Computed values

At the HSE06 with r2SCAN's spin-orbit shift level, a WTeS/HfSeS van der Waals heterostructure shows a calculated band gap of HfSeS of 1.411 eV and a calculated band gap of WTeS of 1.649 eV.

At the HSE06 with r2SCAN's spin-orbit shift level, phosphorene on SnSe2 (remark: unreliable, as it has next to no gap) shows a calculated band gap of SnSe2 of 1.452 eV and a calculated band gap of phosphorene of 1.554 eV.

According to HSE06 with r2SCAN's spin-orbit shift, a palladium disulfide/hafnium disulfide van der Waals heterostructure has a calculated band gap of HfS2 of 2.007 eV and a calculated band gap of PdS2 of 2.214 eV.

At the HSE06 with r2SCAN's spin-orbit shift level, a zirconium nitride bromide/hafnium trisulfide van der Waals heterostructure shows a calculated band gap of HfS3 of 1.937 eV and a calculated band gap of ZrNBr of 2.579 eV.

At the HSE06 with r2SCAN's spin-orbit shift level, a WTeSe/molybdenum diselenide van der Waals heterostructure shows a calculated band gap of MoSe2 of 1.795 eV and a calculated band gap of WTeSe of 1.493 eV.

According to HSE06 with r2SCAN's spin-orbit shift, WSeS on WSeTe has a calculated band gap of WSeTe of 1.493 eV and a calculated band gap of WSeS of 1.904 eV.

At the HSE06 with r2SCAN's spin-orbit shift level, a PtSSe/Mo0.75W0.25Te2 van der Waals heterostructure shows a calculated band gap of Mo0.75W0.25Te2 of 1.328 eV and a calculated band gap of PtSSe of 2.111 eV.

According to HSE06 with r2SCAN's spin-orbit shift, GaSe on MgPSe3 has a calculated band gap of MgPSe3 of 3.039 eV and a calculated band gap of GaSe of 2.983 eV.